Compound & System & Method & Remark & Result \\
\hline
the reaction CH3CH2OH* → CH2CH2OH* + H* on Ir(111) precovered with 7.8 CO per nm² & 1.03 nm² cell & optB88-vdW//rev-vdW-DF2 & the same calculation in rev-vdW-DF2 missed its lab check on clean surfaces' barriers; the layer rearranges into a higher form than its reference, and a lower one may exist; the barrier may be too high, as the path starts above the reactants' lowest state & activation barrier from the adsorbed reactant 1.32 eV; reverse activation barrier from the separately adsorbed products 0.84 eV \\
reaction Sc(Me-amd)Cp2* → Sc(cyclo[CCHCHCHCH])(Me-amd)(Cp)* + H* on Al/Sc-terminated Al3Sc(111) precovered with 15.3 Al per nm² & 2.03 nm² cell, Me-amd: N,N'-dimethylacetamidinate & RPBE//rev-vdW-DF2 & the surface itself rearranges; the layer rearranges into a higher form than its reference, and a lower one may exist; the barrier may be too low, as DFT didn't follow the whole path; only an estimate, as no saddle converged; the reactant is unbound in this method, so this means little & activation barrier from the adsorbed reactant 1.12 eV \\
cleavage of CH2OH* into HCHO* + H* on a D0₂₃ ZrAl3(110) slab terminated by Al & - & r²SCAN+rVV10//rev-vdW-DF2 & the same calculation in rev-vdW-DF2 missed its lab check & activation barrier from the adsorbed reactant 0.92 eV \\
reaction Ni(CH2CHCH2)(Cp)* → Ni(CH2CHCH)(Cp)* + H* on Ni/Si-terminated NiSi(111) precovered with 1.7 CH2CHCH2 per nm² & slab area 1.16 × 10⁻¹⁴ cm² per cell & rev-vdW-DF2 & this method missed its lab check on clean surfaces' barriers & activation barrier from the adsorbed reactant 1.13 eV; energy of the transition state relative to the gas-phase reactant -0.73 eV \\
reaction Al(N(CH3)2)* → Al* + N(CH3)2* on Al/Cu-terminated η2-CuAl(001) (axes b < c < a) & - & rev-vdW-DF2 & this method missed its lab check & activation barrier from the adsorbed reactant 0.93 eV \\
reaction Ni(EtCp)2* → Ni(cyclo[C(CHCH3)CHCHCHCH])(EtCp)* + H* on Al/Ni-terminated NiAl(110) precovered with 11.0 H per nm² & slab area 1.64 × 10⁻¹⁴ cm² per cell & r²SCAN+rVV10//rev-vdW-DF2 & the same calculation in rev-vdW-DF2 missed its lab check on clean surfaces' barriers & activation barrier from the adsorbed reactant 1.36 eV; energy of the transition state relative to the gas-phase reactant 0.46 eV; energy of the transition state less that on the clean surface, both relative to the gas 0.37 eV \\
H2O* → OH* + H* on Mo(110) already carrying 8.9 × 10¹⁴ Cl adatoms/cm² & slab area 1.12 × 10⁻¹⁴ cm² per cell & optB88-vdW//rev-vdW-DF2 & the same calculation in rev-vdW-DF2 missed its lab check on clean surfaces' barriers; the barrier may be too high, as the path starts above the reactants' lowest state; the layer rearranges into a higher form than its reference, and a lower one may exist & activation barrier from the adsorbed reactant 1.10 eV; energy of the transition state relative to the gas-phase reactant 0.92 eV \\
decomposition of surface-bound RhF6 to surface-bound RhF5 and F on Rh(111) already carrying 9.9 F adatoms per nm² & slab area 1.01 × 10⁻¹⁴ cm² per cell & RPBE//rev-vdW-DF2 & - & activation barrier from the adsorbed reactant 1.47 eV \\
CH3N(ads) → CH3(ads) + N(ads) on RuAl(110) with mixed Al/Ru termination & - & rev-vdW-DF2 & this method missed its lab check & activation barrier from the adsorbed reactant 1.50 eV \\
bond scission in SiI3OCH3* yielding SiI2OCH3* + I* on Si-terminated HfSi(210) (axes chosen so that b < c < a) & - & r²SCAN+rVV10//rev-vdW-DF2 & the same calculation in rev-vdW-DF2 missed its lab check; an adsorbate has partly split; it probably has a faster way to split & activation barrier from the adsorbed reactant 0.08 eV \\
SiH3N(CH3)2* → SiH2N(CH3)2* + H* step on RhSi(011) with Si termination, MnP prototype, axes b < a < c, and 7.6 Cl per nm² preadsorbed & slab area 1.58 × 10⁻¹⁴ cm² per cell & rev-vdW-DF2 & this method missed its lab check on clean surfaces' barriers; the layer rearranges into a higher form than its reference, and a lower one may exist & activation barrier from the adsorbed reactant 0.06 eV; energy of the transition state relative to the gas-phase reactant -0.92 eV; energy of the transition state less that on the clean surface, both relative to the gas 0.79 eV \\
SiH4* → SiH3* + H* on a RuSi(110) slab (CsCl type, Ru/Si-terminated) with a preadsorbed Cl coverage of 8.2 nm⁻² & slab area 0.97 × 10⁻¹⁴ cm² per cell & r²SCAN+rVV10//rev-vdW-DF2 & the same calculation in rev-vdW-DF2 missed its lab check on clean surfaces' barriers; the surface itself rearranges; the layer has a lower arrangement that the search missed; the layer rearranges into a higher form than its reference, and a lower one may exist; the search may have missed a lower arrangement of the layer & activation barrier from the adsorbed reactant 0.39 eV \\
splitting of surface-bound SiH3Cl into adsorbed SiH2Cl and one hydrogen adatom on the silicon-terminated (110) face of Mo3Si precovered with 8.9 chlorine atoms per square nanometer & slab area 1.35 × 10⁻¹⁴ cm² per cell & rev-vdW-DF2 & this method missed its lab check on clean surfaces' barriers; the saddle has no imaginary mode on a rigid slab; the layer rearranges into a higher form than its reference, and a lower one may exist; DFT didn't follow the whole path & activation barrier from the adsorbed reactant 1.10 eV; reverse activation barrier from the separately adsorbed products 0.42 eV; energy of the transition state relative to the gas-phase reactant 0.87 eV \\
SiI3N(CH3)2* → N(CH3)2* + SiI3* on hex. MoSi2(10-11) (Si-term.) & - & rev-vdW-DF2 & this method missed its lab check & activation barrier from the adsorbed reactant 1.21 eV; energy of the transition state relative to the gas-phase reactant 0.35 eV \\
Al(CH3)2Cl_ad → Al(CH3)Cl_ad + CH3_ad on F-precovered Al3Ti(110) (Al-term., 15.0 F_ad/nm²) & slab area 1.4 × 10⁻¹⁴ cm² per cell & rev-vdW-DF2 & this method missed its lab check on clean surfaces' barriers; the surface itself rearranges; the layer rearranges into a higher form than its reference, and a lower one may exist; the layer has a lower arrangement that the search missed; the barrier may be too high, as the path starts above the reactants' lowest state; may include a further rebuilding of the surface & activation barrier from the adsorbed reactant 1.40 eV \\
the reaction Si(CH3)3(N(C(CH3)(NCH3))(CH3))* → Si(CH3)2(N(C(CH3)(NCH3))(CH3))* + CH3* on Ni(111) & - & rev-vdW-DF2 & this method missed its lab check & activation barrier from the adsorbed reactant 0.80 eV; energy of the transition state relative to the gas-phase reactant -0.68 eV \\
splitting of surface-bound (CH3)2NNH2 into surface-bound CH3N(CH2)NH2 and one hydrogen adatom on ruthenium (0001) precovered with methylcyclopentadienyl at an areal density of 1.9 nm⁻² & slab area 1.59 × 10⁻¹⁴ cm² per cell & optB88-vdW//rev-vdW-DF2 & the same calculation in rev-vdW-DF2 missed its lab check on clean surfaces' barriers & activation barrier from the adsorbed reactant 0.70 eV \\
reaction Sc(cyclo[C(CH2)CHCHCHCH])* → Sc* + cyclo[C(CH2)CHCHCHCH]* on Sc/Si-terminated ScSi(010) (axes c < a < b) & - & optB88-vdW//rev-vdW-DF2 & the same calculation in rev-vdW-DF2 missed its lab check & activation barrier from the adsorbed reactant 1.49 eV \\
the reaction NH3* → NH2* + H* on Si-terminated NbSi2(10-12) precovered with 5.9 N per nm² & 1.53 nm² cell & rev-vdW-DF2 & this method missed its lab check on clean surfaces' barriers; the surface itself rearranges; the layer rearranges into a lower form than its reference; an adsorbed state may be short-lived; the layer has a lower arrangement that the search missed; counts from the reactant's rearranged layer; the top may be too high, as its layer is in a higher form than the reactant's & activation barrier from the adsorbed reactant 1.12 eV \\
the reaction SiH3Cl* → SiH3* + Cl* on Si-terminated C54-TiSi2(111) precovered with 3.9 (Cp) per nm² & 1.82 nm² cell & optB88-vdW//rev-vdW-DF2 & the same calculation in rev-vdW-DF2 missed its lab check on clean surfaces' barriers; the layer has a lower arrangement that the search missed; the surface itself rearranges; DFT didn't follow the whole path & activation barrier from the adsorbed reactant 1.12 eV; energy of the transition state relative to the gas-phase reactant 0.61 eV \\
the reaction iPr-dad* → CH3CH(CH3)NCHCNCH(CH3)CH3* + H* on Co/Si-terminated CoSi2(110) & iPr-dad: 1,4-diisopropyl-1,4-diazabutadiene & optB88-vdW//rev-vdW-DF2 & the same calculation in rev-vdW-DF2 missed its lab check & activation barrier from the adsorbed reactant 0.55 eV; energy of the transition state relative to the gas-phase reactant -2.19 eV \\
reaction Hf(CpH)(NH2)Cl* → Hf(CpH)Cl* + NH2* on Hf/N-terminated HfN(100) & - & RPBE//rev-vdW-DF2 & - & activation barrier from the adsorbed reactant 1.12 eV \\
the reaction H2* → 2 H* on Al-terminated θ-CuAl2(001) precovered with 21.9 H per nm² & 1.46 nm² cell & r²SCAN+rVV10//rev-vdW-DF2 & the same calculation in rev-vdW-DF2 missed its lab check on clean surfaces' barriers; a stray imaginary mode, so a lower structure may lie near; the surface itself rearranges; the layer rearranges into a higher form than its reference, and a lower one may exist & activation barrier from the adsorbed reactant 1.11 eV \\
scission of surface-bound CHNH2 into surface-bound NH2 and CH on the Si/Ti termination of Ti5Si3(0001) & - & optB88-vdW//rev-vdW-DF2 & the same calculation in rev-vdW-DF2 missed its lab check; the program warned about an electronic state & activation barrier from the adsorbed reactant 0.66 eV \\
reaction AlI3* → AlI2* + I* on Al-terminated γ-TiAl(110) precovered with 4.4 N(CH3)2 per nm² & slab area 1.37 × 10⁻¹⁴ cm² per cell & rev-vdW-DF2 & this method missed its lab check on clean surfaces' barriers; the surface itself rearranges; the layer rearranges into a higher form than its reference, and a lower one may exist; the saddle has no imaginary mode on a rigid slab & activation barrier from the adsorbed reactant 1.04 eV \\
the reaction Mo(NH3)Br* → MoBr* + NH3* on Mo/N-terminated β-Mo2N(001) & - & RPBE//rev-vdW-DF2 & - & activation barrier from the adsorbed reactant 0.48 eV \\